DFT results

compound & symmetry & case & theory & remark & result & experimental value \\
\hline
trigonal Nb$_2$TaTiN$_4$ & P3m1, trigonal & under +1.5% of biaxial strain in the (0001) plane & DFT-PBE & - & electronic DOS in a window of about ±0.4 eV centered on the Fermi energy 0.319 states/eV per atom & - \\
tetragonal Mo$_3$B$_2$ (100) surface & P4/mbm, tetragonal & 12.0 Å film & DFT (LDA) & doubtful: it includes the strain energy of another functional's geometry & surface energy 3.6 J/m^2 & - \\
wurtzite magnesium monoxide (11$\bar{2}$0) surface & - & 6.6 Å film & DFT-PBEsol & - & E$_{vac}$ − E$_{VBM}$ 5.7 eV & MgO (Fm-3m): ionisation energy 9.1 eV (UPS) \\
L12 PtFe$_3$ (111) surface & - & 4.2 Å film & PET-OMat-S (machine-learned potential) & - & surface energy 1.9 J/m^2 & - \\
tetragonal zirconium(IV) oxide (101) surface & P4$_2$/nmc, tetragonal & 11.8 Å film & SevenNet-0+D3(BJ) (machine-learned potential) & - & surface energy 1.3 J/m^2 & ZrO2 (tetragonal, P42/nmc): mean surface energy 0.9 J/m² (powder, nanostructure, surface enthalpy, nanocrystalline, area from XRD crystallite size, oxide melt solution calorimetry) \\
R8 elemental silicon (10$\bar{1}$0) surface & - & 3.4 Å film, hydrogen-capped & DFT-PBE & - & computed direct band gap 2.652 eV & bulk Si (diamond, Fd-3m): smallest direct gap 3.4 eV (approximate) \\
ZB gallium monoarsenide (110) surface & - & 4.0 Å film & revPBE & - & E$_{vac}$ − E$_{CBM}$ 3.5 eV & electron affinity 4.07 eV (single crystal, (110) face, photoelectric threshold minus gap) \\
hexagonal SnCu$_3$ (0001) surface & P6$_3$/mmc, hexagonal & 8.5 Å film & MS2 & doubtful: it includes the strain energy of another functional's geometry & surface energy 1.2 J/m^2 & - \\